At the r2SCAN level, a film with its surfaces parallel to the (100) planes of AlGeSc (ca. 8 Å thick, in the ordered crystal's own setting, outermost Al sites occupied by In) shows a vacuum work function of 3.2 eV.